First-principles data

compound  case  functional  remark  binding energy of the complex for Fermi level at the host's own trapped hole's level (positive means attraction) [eV]
monoclinic zirconia  Mg_Zr-F_O  HSE  the host may rearrange around F_O–Mg_Zr(+1); the host may rearrange around Mg_Zr(+2)  -0.08